reaction Me-amd* + O* → CH3NC(CH2)NCH3* + OH* on Ru(10-11), Me-amd: N,N'-dimethylacetamidinate; RPBE//rev-vdW-DF2 (remark: the barrier may be too low, as DFT didn't follow the whole path); E<sub>a</sub> relative to separately adsorbed reactants 1.45 eV
surface reaction Mo(OH)(ads) + H(ads) → Mo(ads) + H<sub>2</sub>O(ads) on Mo(111); optB88-vdW//rev-vdW-DF2 (remark: the same calculation in rev-vdW-DF2 missed its lab check; the saddle is only one stage's, and another may be higher; DFT didn't follow the whole path); E<sub>a</sub> relative to separately adsorbed reactants 1.90 eV